compound; space group; case; theory; third-order force as a percentage of the second-order force for classical thermal displacements; four-phonon percentage of the total scattering rate of heat-carrying phonons; tunnelling contribution as a percentage of thermal conductivity
LaB₂O₄Cl; P1̄, No. 2; for T = 300 K; r2SCAN; 13; 11; 7